Compound	System	Functional	Result
gas-phase protolysis Ti(N(CH3)2)3Cp + N2H4 → Ti(N(CH3)2)2(NH2NH)Cp + HN(CH3)2	-	ωB97X-D3(BJ)	Ti-N distance (new bond in the first product) 1.95 Å; Ti-N Mayer bond order (new bond in the first product) 1.37; Hirshfeld charge on the Ti in the first product 0.40 e; H-N distance (new bond in the second product) 1.01 Å; H-N Mayer bond order (new bond in the second product) 0.98
the reactant complex of the gas-phase silylation Ti(N(CH3)2)4 + SiH2Cl2 → Ti(N(CH3)2)3(SiHCl2) + HN(CH3)2	singlet	ωB97X-D3(BJ)	Ti-N distance (bond that the reaction breaks) 2.11 Å; Ti-N Mayer bond order (bond that the reaction breaks) 0.52; H-Si distance (bond that the reaction breaks) 1.48 Å; H-Si Mayer bond order (bond that the reaction breaks) 0.94; Ti-Si distance (bond that the reaction forms) 3.27 Å; Ti-Si Mayer bond order (bond that the reaction forms) 0.06
second transition state in the aqueous cleavage of the Ti-N bond of Ti(NH2)3-NHTi(NH2)3 (a cluster model of a nitrogen-rich nitride of Ti) by H3PO4	3 further explicit waters, etchant at 1 mol/L, a path on which the metal first binds the new group; at this point: Ti-O forms and Ti-N breaks	B3LYP-D4/C-PCM	Ti-N distance (bond to the leaving group) 3.299 Å; magnitude of the imaginary frequency 76 cm-1
gas-phase ligand exchange Ti(N(CH3)2)2Cl2 + Al(CH3)3 → Ti(N(CH3)2)(CH3)Cl2 + Al(N(CH3)2)(CH3)2	-	ωB97X-D3(BJ)	Ti-N distance (reacting bond in the first reactant) 1.84 Å; Ti-N Mayer bond order (reacting bond in the first reactant) 1.15; Hirshfeld charge on the Ti in the first reactant 0.45 e; Al-C distance (reacting bond in the second reactant) 1.96 Å; Al-C Mayer bond order (reacting bond in the second reactant) 1.05; Hirshfeld charge on the Al in the second reactant 0.59 e
gas-phase reaction Ti(N(CH3)2)4 + SiH3NHSiH3 → Ti(N(SiH3)2)(N(CH3)2)3 + HN(CH3)2	second reactant: a molecular model of an imide bridge; surface modeled: silicon nitride	ωB97X-D3(BJ)	Ti-N distance (reacting bond in the first reactant) 1.90 Å; Ti-N Mayer bond order (reacting bond in the first reactant) 0.96; Hirshfeld charge on the Ti in the first reactant 0.51 e; H-N distance (reacting bond in the second reactant) 1.01 Å; H-N Mayer bond order (reacting bond in the second reactant) 0.91
gas-phase ligand exchange Ti(N(CH3)2)4 + Al(CH3)2Cl → Ti(N(CH3)2)3Cl + Al(N(CH3)2)(CH3)2	-	ωB97X-D3(BJ)	Ti-N distance (reacting bond in the first reactant) 1.90 Å; Ti-N Mayer bond order (reacting bond in the first reactant) 0.96; Hirshfeld charge on the Ti in the first reactant 0.51 e; Al-Cl distance (reacting bond in the second reactant) 2.11 Å; Al-Cl Mayer bond order (reacting bond in the second reactant) 1.14; Hirshfeld charge on the Al in the second reactant 0.58 e